ωB97X-D3(BJ) predicts that gaseous MgH(NEt2)⁺ (doublet, cation of: (diethylamido)hydridomagnesium) has a Hirshfeld charge on the Mg atom of 0.67 e, a Hirshfeld charge on the lone H on the central Mg of -0.19 e, a Hirshfeld charge on the diethylamido ligand of 0.52 e, a Hirshfeld spin population on the Mg atom of 0.04, a Hirshfeld spin population on the lone H on the central Mg of 0.00 and a Hirshfeld spin population on the diethylamido ligand of 0.97.